DFT results

formula & symmetry & functional & result \\
\hline
LuYO$_{4}$ & Cm, #8 & r²SCAN & effective mass m$_{n}$* for electrons 36° away from the c axis 2.1 m₀; effective electron mass in the b direction 4.7 m₀; conduction-band effective mass 36° off the bc-plane normal 5.4 m₀ \\
Mg$_{4}$La$_{3}$Sr & Pmmm, #47 & r²SCAN & average Sr Bader charge 1.11 e; average La Bader charge 0.65 e; average Mg Bader charge -0.77 e \\
BaS$_{4}$O$_{13}$ & C2/c, #15 & r²SCAN & electron effective mass m$_{n}$* (density of states) 0.85 m₀; conduction-band effective DOS at 300 K 2e+19 cm^-3; spacing of the two lowest CBs 0.30 eV; hole effective mass 20 m₀; m*$_{DOS}$,h 19 m₀; valence-band effective DOS at 300 K 2.1e+21 cm^-3 \\
rhombohedral iridium(III) iodide & R-3 & r2SCAN+rVV10 & electron band mass 2.00 m₀ \\
Mn$_{4}$ScGe$_{6}$ & I$\bar{4}$2m, #121 & r²SCAN & Sc 3d projected DOS at the Fermi level (states/eV per Sc atom) 0.23; Mn 3d projected DOS at the Fermi level (states/eV per Mn atom) 0.47; Ge 4s projected DOS at the Fermi level (states/eV per Ge atom) 0.013; Ge 4p projected DOS at the Fermi level (states/eV per Ge atom) 0.12 \\
ordered Cs$_{0.75}$K$_{0.25}$F & Cmmm, #65 & r2SCAN with spin–orbit coupling & r2SCAN+SOC band gap 5.97 eV \\
HfRuPt2 & P4/mmm & r²SCAN & unscreened intraband plasma energy 4.95 eV; minimum unscreened ħω_p over polarizations 4.59 eV; lowest plasmon energy 13.93 eV; solar absorptivity of the opaque material 43 %; visible light transmittance of a 10 nm film 21 %; width of the hyperbolic region 0.00 eV \\
FeB$_{3}$F$_{12}$ & P6$_{3}$/m, #176 & r2SCAN+U+rVV10 & number of electrons in occupied 3d states per Fe atom 5.5; normalized first moment of the occupied Fe 3d projected density of states about the VBM -6.17 eV; number of electrons in occupied 2p states per B atom 0.8; normalized first moment of the occupied B 2p projected density of states about the VBM -4.48 eV; number of electrons in occupied 2p states per F atom 5.5; normalized first moment of the occupied F 2p projected density of states about the VBM -2.36 eV \\
Al$_{4}$Au$_{3}$Y$_{2}$Ge & P$\bar{4}$m2, #115 & r²SCAN & principal component of the electric field gradient at the yttrium site 4.39 ×10²¹ V/m²; η of the EFG at Y 0.55; principal component of the electric field gradient at the germanium site -10.9 ×10²¹ V/m²; η of the EFG at Ge 0.00; unsigned quadrupole coupling constant (QCC) of Ge 51.8 MHz; frequency of the uppermost Ge NQR line 8.63 MHz \\
Gd3AlS6 & Cmc21 & r²SCAN & hole effective mass along the c axis 0.62 m₀; m$_{h}$* along a 7.1 m₀; hole mass along the b-axis 13 m₀ \\
Cu$_{2}$AgHS$_{2}$O$_{10}$ & C2/m, #12 & HSE & computed direct band gap 1.65 eV; bandgap calculated with spin–orbit coupling (SOC) 1.42 eV \\
C20H28MnNa2O26 & C2/m & r2SCAN+U+rVV10 & electron band mass 6.00 m₀ \\